DFT results

formula, space group, theory, remark, energy relative to the composition-weighted average of Cs2NbI6 and Rb2NbI6 in their Fm-3m forms [meV atom⁻¹]
CsRbNbI6, F-43m, PBEsol, doubtful: the cell and its end members may not have kept one structure, 0.331